Simulation summary

| Formula | System | Method | Remark | Result |
|---|---|---|---|---|
| a-WO3 with 4.1 OH/nm² (W native oxide model) | reaction C5H13O2Si* + H* → C3H8 + C2H6O2Si* at a full inhibitor layer of trimethoxy(propyl)silane (bound by Si(nPr)(OMe)3 + H* → SiC5H13O2* + CH4O; 2.0 per nm²), in-plane cell area 1.46 nm² | optB88-vdW//r2SCAN+rVV10 | r2SCAN+rVV10 missed its lab check on layers' densities and losses; one patch of a glass that a learned potential made | ΔE_rxn to the adsorbed products 1.56 eV |
| Mo (110), bare | reaction MoCl5 → MoCl4* + Cl* at a full inhibitor layer of butyltrihydroxysilane (bound by Si(nBu)(OH)3 → SiC4H11O3* + ½ H2; 5.2 per nm²), less one molecule per cell,, in-plane cell area 1.54 nm² | rev-vdW-DF2//r2SCAN+rVV10 | not checked against measurements; the reference layer relaxed to a lower form | reaction energy from the separated reactants to the adsorbed products -0.97 eV |
| OH-terminated amorphous SiO2 (4.1 OH nm⁻²) | reaction O-H* + LaCp3 → O-La(C5H5)2* + CpH (LaCp3 = tris(cyclopentadienyl)lanthanum) at a full inhibitor layer of (dimethylamino)trimethylsilane (bound by SiMe3(NMe2) + H* → SiC3H9* + C2H7N; 2.8 per nm²), in-plane cell area 1.45 nm² | optB88-vdW//r2SCAN+rVV10 | not checked against measurements; one patch of a glass that a learned potential made; the slab has a lower form | reaction energy between isolated reactants and isolated products 0.38 eV |
| Ru (0001), bare | reaction C8H20NSi* → CH2* + C7H18NSi* at a full inhibitor layer of butyl(dimethylamino)dimethylsilane (bound by SiMe2(nBu)(NMe2) → SiC8H20N* + ½ H2; 1.9 per nm²), in-plane cell area 1.57 nm² | optB88-vdW//r2SCAN+rVV10 | r2SCAN+rVV10 missed its lab check on layers' densities and losses; the products may lie far above their lowest places | ΔE_rxn to the adsorbed products -0.10 eV |
| Si0.5Ge0.5(100)-(2×1):H (1 H per dimer atom) | reaction Ge-H* + SiCl4 → Ge-Cl* + SiHCl3, in-plane cell area 1.22 nm² | optB88-vdW//r2SCAN+rVV10 | not checked against measurements; one random arrangement of the alloy | reaction energy from the separated reactants to the adsorbed products -0.45 eV; reaction energy between isolated reactants and isolated products -0.05 eV; energy of desorption of the volatile product 0.41 eV |
| OH-terminated amorphous HfO2 (6.7 OH nm⁻²) | reaction HfCl4 → HfCl3* + Cl* at a full inhibitor layer of FC6H4NH2 (bound by FC6H4NH2 + OH* → C6H5NF* + H2O; 3.3 per nm²), in-plane cell area 1.19 nm² | optB88-vdW//r2SCAN+rVV10 | not checked against measurements; one patch of a glass that a learned potential made | reaction energy from the separated reactants to the adsorbed products -1.52 eV |
| amorphous MoO3 with 4.1 OH per nm² (a model of molybdenum's native oxide) | reaction O-H* + MoCl5 → O-MoCl4* + HCl at a full inhibitor layer of bis(dimethylamino)dimethylsilane (bound by SiMe2(NMe2)2 + H* → SiC4H12N* + C2H7N; 2.0 per nm²), 1.46 nm² cell | HSE06-D3(BJ)//r2SCAN+rVV10 | not checked against measurements; its electronic state is in doubt; one patch of a glass that a learned potential made | reaction energy from the separated reactants to the adsorbed products -0.40 eV; reaction energy between isolated reactants and isolated products -0.13 eV |
| clean TiN(100) | reaction Y(MeCp)3 → C18H20Y* + H* (by C-H scission, on the surface's metal atoms; Y(MeCp)3 = tris(methylcyclopentadienyl)yttrium), in-plane cell area 1.16 nm² | optB88-vdW//r2SCAN+rVV10 | not checked against measurements | reaction energy from the separated reactants to the adsorbed products -1.23 eV |